Computed values

At the r²SCAN molecular dynamics level, the recoil ejection of Cl from the surface of Cl-modified monolayer MoS₂ (2.9 Cl/nm²) (Cl atom 4.29 Å below the topmost atom, with 2 Cl-Mo bonds to the surface, 4.789 eV recoil along the outward surface normal, 1.40 nm² cell, 0 K, single trajectory) shows a kinetic energy of Cl along the surface normal at t = 10.26 fs of 4.10 eV, a kinetic energy of Cl along the surface normal at t = 22.49 fs of 2.87 eV, a kinetic energy of Cl along the surface normal at t = 37.43 fs of 1.76 eV, a kinetic energy of Cl along the surface normal at t = 55.65 fs of 1.18 eV, a kinetic energy of Cl along the surface normal at t = 76.33 fs of 0.91 eV and a kinetic energy of Cl along the surface normal at t = 99.82 fs of 0.69 eV.
According to r²SCAN molecular dynamics, the recoil ejection of Cl from the surface of chlorinated rutile TiO2(110), with 2.6 terminal Cl and 2.6 bridging Cl per nm² (kick along the outward normal to the Cl atom, which has 1 Cl-Ti bond to the surface and is outermost, 1.15 nm² cell at 0 K, one trajectory after a recoil of 4.646 eV) has a kinetic energy of Cl along the surface normal at t = 10.49 fs of 3.72 eV, a kinetic energy of Cl along the surface normal at t = 23.58 fs of 2.42 eV, a kinetic energy of Cl along the surface normal at t = 40.05 fs of 1.47 eV, a kinetic energy of Cl along the surface normal at t = 58.05 fs of 0.94 eV and a kinetic energy of Cl along the surface normal at t = 82.05 fs of 0.65 eV.